Computed values

Q: What does rev-vdW-DF2 give for N<sub>2</sub>H<sub>4</sub> on a (2×2)-O overlayer at hcp hollows on Ru(0001), θ_O = 1/4 ML (coverage 0.99 per nm², intact)?
A: The closest bonding distance of adsorbate N to surface Ru is 2.19 Å.